DFT results

| Compound | Symmetry | Case | Theory | Remark | Result |
|---|---|---|---|---|---|
| GaZnBaF₇ | P2₁/c | interstitial H (Hᵢ), defect formation energy minimized over growth conditions | r2SCAN with HSE06 band edges | - | formation energy in the +1 charge state with the Fermi level at the valence band maximum -3.17 eV; formation energy in the -1 charge state with the Fermi level at the valence band maximum 7.92 eV |
| Ga₂ZnSe₄ | P-42m | Co on the Zn site (CoZn), defect formation energy minimized over growth conditions | r2SCAN with HSE06 band edges | further charges may be stable | formation energy in the +1 charge state with the Fermi level at the valence band maximum -0.31 eV; formation energy in the 0 charge state with the Fermi level at the valence band maximum -0.02 eV; formation energy in the -1 charge state with the Fermi level at the valence band maximum 1.99 eV |